## ScIn6GaN8 [C2/m], neutral In vacancy (site 2 of 3), 32-atom cell
r²SCAN results
average outward relaxation of the first-neighbor shell around the defect: 0.128 Å
maximum atomic displacement in the host lattice: 0.237 Å

## tetragonal Y2Co3AlGe4 [P-4m2, #115], neutral Y vacancy, 30-atom cell
PBEsol results
average outward relaxation of the first-neighbor shell around the defect: -0.014 Å
maximum atomic displacement in the host lattice: 0.052 Å

## trigonal ordered SnS1.2Se0.8 [P3m1, #156], neutral Sn vacancy (site 2 of 5), 45-atom cell
r2SCAN+D3(BJ) results
average outward relaxation of the first-neighbor shell around the defect: -0.241 Å
maximum atomic displacement in the host lattice: 1.974 Å

## triclinic BiN9 [P-1, #2], neutral N vacancy (site 3 of 9), 40-atom cell
r2SCAN+D3(BJ) results
average outward relaxation of the first-neighbor shell around the defect: -0.633 Å
maximum atomic displacement in the host lattice: 0.936 Å